Calculated properties

Compound; Symmetry; System; Theory; Remark; Result
gas-phase fragmentation of precursor ion FeF(CO)3⁺ to product ion FeF(CO)2⁺ and neutral CO; -; -; ωB97M-V//ωB97X-D3(BJ); not checked against measurements; dissociation energy D_0 0.80 eV
gaseous Sn(vinyl); -; name: vinyltin; ωB97M-V//ωB97X-D3(BJ); -; "Sn 5p AO contribution to the ionized MO (vertical ionization) 96 %; √⟨r²⟩ of the orbital emptied upon vertical ionization 1.9 Å"
H-terminated Si(100)-(2×1) (one H per dimer atom); -; "surface Si atom (bonded to 3 Si, and to Ru of the adsorbate; 1.3 Å below the adsorbate-free surface's top heavy atom; one of 2 alike) beside the adsorbed product of the step Si-H* + RuCp2 → Si-Ru(C5H5)* + CpH, 0.85 nm⁻² coverage"; r2SCAN on r2SCAN+rVV10 geometries; the product may have lower forms; "Si Bader charge (ground state) 0.04 e; Bader charge of Si with the core hole (hole charge included) -1.29 e; max–min spread in initial-state Si 2p3/2 chemical shifts among like atoms 0.06 eV"
Br⁺ fragment ion production via e⁻ + HfClBr → HfCl + Br⁺ + 2e⁻ in the gas phase; -; -; B2GP-PLYP-D3(BJ)//ωB97X-D3(BJ); "not checked against measurements; includes a large, rough spin-orbit shift; spin-contaminated"; reaction threshold energy from thermochemistry at 0 K 16.27 eV
gas-phase DEA channel WCl5(NCO) + e⁻ → WCl5⁻ + NCO; -; -; B2GP-PLYP-D3(BJ)//ωB97X-D3(BJ); not checked against measurements; reaction threshold energy from thermochemistry at 0 K -0.29 eV
gas-phase ion-pair formation e⁻ + AlMe(NiPr2) → AlMe⁺ + NiPr2⁻ + e⁻; -; -; PBE0-D3(BJ)//ωB97X-D3(BJ); not checked against measurements; reaction threshold energy from thermochemistry at 0 K 9.35 eV
bare GaN(10-10) slab; -; etch step CH3Cl(g) → CH3 (on 1 N) + Cl (on 1 Ga) (CH3Cl breaking its C-Cl bond), in-plane cell area of 0.99 nm²; RPBE//r2SCAN+rVV10; not checked against measurements; "E(TS) − E(adsorbed reactants) 1.54 eV; energy of the transition state with respect to the infinitely separated reactants 1.33 eV; backward barrier 2.92 eV"
tetragonal YC2; I4/mmm; (100) top surface, current in that plane and perpendicular to [010], single crystal with fully diffuse surfaces; r2SCAN + a Boltzmann size-effect model; "not checked against measurements; its bulk resistivity comes from a calculation that missed its lab check"; "thin-film resistivity at 295 K and 5 nm thickness 16.3 micro-ohm cm; thin-film resistivity at 295 K and 10 nm thickness 13.1 micro-ohm cm; thin-film resistivity at 295 K and 20 nm thickness 11.5 micro-ohm cm"
bare Ru(0001) versus amorphous Si3N4 with 4.3 F and 4.3 NH per nm²; -; initial uptake of RuO4 with no inhibitor, partial pressure of the precursor: 10 Pa; transition-state theory on r2SCAN+rVV10 (no better than guessing on published processes); "this method missed its lab check on sticking probabilities; first steps on ideal surfaces, not a film's selectivity; one patch of a glass that a learned potential made; the slab has a lower form; this approach missed its lab check on selectivity; uptake on Ru(0001) may be too high; uptake on fluorinated Si3N4 may be too high"; "log10 of the uptake rate on Ru(0001) over that on fluorinated Si3N4 (150 °C) 10.7; log10 of the uptake rate on Ru(0001) over that on fluorinated Si3N4 (250 °C) 9.5; log10 of the uptake rate on Ru(0001) over that on fluorinated Si3N4 (350 °C) 8.6"
a-SiO2 (4.1 OH/nm²); -; reaction O-H* + Si(nPr)(OMe)3 → O-Si(nPr)(OMe)2* + MeOH (Si(nPr)(OMe)3 = trimethoxy(propyl)silane), supercell area of 1.45 nm²; r2SCAN+rVV10; "one patch of a glass that a learned potential made; the slab has a lower form"; "dTS(H–O) of the bond formed in the reaction 1.08 Å; dTS(Si–O) of the bond formed in the reaction 2.09 Å; O–H separation at the saddle point for the bond that breaks 1.36 Å; Si–O separation at the saddle point for the bond that breaks 1.78 Å; lower bound for the imaginary normal-mode frequency of the first-order saddle point 345 cm⁻¹; zero-point vibrational energy (ZPVE) correction to the transition-state energy vs separated reactants 0.03 eV"
bare amorphous Al2O3; -; full inhibitor layer of aniline (bound by aniline → C6H6N* + H*), 1.11 nm² cell, 2.7 molecules per nm²; optB88-vdW//r2SCAN+rVV10; "r2SCAN+rVV10 missed its lab check on layers' densities and losses; one patch of a glass that a learned potential made"; "mean energy of reaction per molecule -1.58 eV; reaction energy for re-adsorption of the most weakly bound molecule -1.46 eV"
Ru(C2H5)* + O* → Ru(C2H4)* + OH* on Ru(10-11); -; -; r2SCAN+rVV10//rev-vdW-DF2; this method puts whole depositions too far uphill; ΔE_rxn (species adsorbed separately) 0.18 eV
third transition state in the aqueous cleavage of the Si-N bond of Si(NH2)2F-NHSiH3 (a cluster model of silicon nitride) by water; -; "1 further explicit water, in pure water, associative path; at this point: H transfer"; ωB97M-V/SMD//B3LYP-D4; -; "WBI of the Si–N bond to the leaving group 0.45; IAO partial charge of the central Si 1.82 e; IAO charge q(N) of the leaving atom -0.96 e"
P21/c HfO2 with 12.5% of the cations replaced by In, charge-balanced by O vacancies at 3.12% site concentration; -; fully relaxed, single Hf28In4O62 SQS; r2SCAN; not checked against measurements; mean optical dielectric constant 4.46
amorphous MoO3 with 4.1 OH per nm² (a model of molybdenum's native oxide); -; "reaction O-H* + Hf(NMe2)4 → O-Hf(NMe2)3* + HNMe2 (Hf(NMe2)4 = tetrakis(dimethylamido)hafnium) at a full inhibitor layer of ethanol (bound by EtOH + OH* → C2H5O* + H2O; 3.4 per nm²), 1.46 nm² cell, gas at 10 Pa"; transition-state theory on HSE06-D3(BJ)//r2SCAN+rVV10; "not checked against measurements; a structure isn't fully relaxed; from a constrained structure, not a true saddle; its electronic state is in doubt; may be too low, as electrons probably enter the slab's coarsely sampled conduction band; one patch of a glass that a learned potential made; with estimated vibrations"; "log10(net TOF / s⁻¹) at 150 °C, without competing reactions 2.8; log10(net TOF / s⁻¹) at 250 °C, without competing reactions 3.5; log10(net TOF / s⁻¹) at 350 °C, without competing reactions 2.6"
beta-Ga2O3; -; defect pair of a H interstitial and an O interstitial (H_i–O_i), charge state +1, 3-fold coordinated O site, C1 symmetry; RPBE at r2SCAN's lattice; -; "d_min(H–O) at the defect (80-atom host supercell, 1 k-point) 1.028 Å; H···O distance from the defect's H to the nearest acceptor it faces (80-site supercell, single k-point) 1.454 Å; bond length r(O–O) in the defect center (80-site supercell, one k point) 1.436 Å"